Simulation summary

- RbGaCr2O8 (C2/m): DFT (r2SCAN) highest phonon frequency 1043 cm-1, highest longitudinal phonon frequency at gamma 1043 cm-1, mean phonon frequency 400 cm-1, Debye temperature of the mean phonon frequency 767 K, widest phonon gap 336 cm-1, zero point energy 74.3 meV/atom
- gallium arsenide (P4_2/mnm): r²SCAN+rVV10 highest phonon frequency 302 cm-1, highest longitudinal phonon frequency at gamma 302 cm-1, mean phonon frequency 179 cm-1, Debye temperature of the mean phonon frequency 343 K, widest phonon gap 0 cm-1, zero point energy 33.2 meV/atom; vs measured: GaAs (F-43m): Debye temperature = 360 K (effective value at 300 K); GaAs (zinc blende, F-43m): zone-centre LO phonon = 297 cm⁻¹ (infrared lattice spectra)
- Zr6Co23 (Fm-3m): DFT (r2SCAN) highest phonon frequency 319 cm-1, mean phonon frequency 197 cm-1, Debye temperature of the mean phonon frequency 378 K, widest phonon gap 0 cm-1, zero point energy 36.7 meV/atom, isochoric specific heat at 298 K 0.351 J/(g K)
- ZnPSeS2 (C2/m): r²SCAN+rVV10 highest phonon frequency 597 cm-1, highest longitudinal phonon frequency at gamma 590 cm-1, mean phonon frequency 229 cm-1, Debye temperature of the mean phonon frequency 439 K, widest phonon gap 98 cm-1, zero point energy 42.5 meV/atom
- CaLa2TiO6 (P21/c): DFT (r2SCAN) highest phonon frequency 679 cm-1, mean phonon frequency 306 cm-1, Debye temperature of the mean phonon frequency 587 K, widest phonon gap 18 cm-1, zero point energy 56.9 meV/atom, isochoric specific heat at 298 K 0.440 J/(g K)
- K2CoF4 (C2/m): r²SCAN+U (remark: may be too low, without LO-TO splitting) highest phonon frequency 530 cm-1
- In2CrS4 (Imma): DFT (r2SCAN) (remark: may be too low, without LO-TO splitting) highest phonon frequency 357 cm-1
- TlBa2SbO6 (Fm-3m): DFT (r2SCAN) (remark: has imaginary modes; may be too low, without LO-TO splitting) highest phonon frequency 739 cm-1
- Na3MoO3F3 (R3): DFT (r2SCAN) highest phonon frequency 937 cm-1, highest longitudinal phonon frequency at gamma 937 cm-1, mean phonon frequency 308 cm-1, Debye temperature of the mean phonon frequency 590 K, widest phonon gap 315 cm-1, zero point energy 57.2 meV/atom
- Sr3CrNb2O9 (P-3m1): r²SCAN+U (remark: has imaginary modes; may be too low, without LO-TO splitting) highest phonon frequency 811 cm-1
- BaMn(PO4)F2 (P2_1/c): r²SCAN+U highest phonon frequency 1123 cm-1, mean phonon frequency 395 cm-1, Debye temperature of the mean phonon frequency 758 K, widest phonon gap 294 cm-1, zero point energy 73.5 meV/atom, isochoric specific heat at 298 K 0.506 J/(g K)
- FeScIrO6 (P-31c): r²SCAN+U (remark: may be too low, without LO-TO splitting) highest phonon frequency 710 cm-1